Computed values

three-step thermal ALD of Ir on the Ir(111) surface with sequential Ir(CH$_{2}$CHCH$_{2}$)(CO)$_{3}$, O$_{2}$ and H$_{2}$ exposures, doses: 10 Pa for 2 s then 100 Pa for 10 s then 100 Pa for 10 s, with 5 s purges by a mean-field microkinetic model on RPBE//rev-vdW-DF2 (worse than guessing on published processes) (remark: this model missed its lab check; the model has no sink for the precursor's carbon, so any that stays limits growth; etching; that may be false, as this functional puts deposition too far uphill; etching may be this functional's error) → net Ir GPC at 300 °C -12000 atoms/nm², net Ir GPC at 400 °C -47000 atoms/nm²